α-MgCl2 (R-3m), sheet, 4 layers; r2SCAN; CBM depth below vacuum: 1.89 eV
ScTaO4 (I41md), (110) surface, 7.1 Å film; PBEsol; CBM depth below vacuum: 4.26 eV